PBE+D3(BJ) predicts that HfTe2 in P-3m1 has a volume of 28.5 Å³ per atom.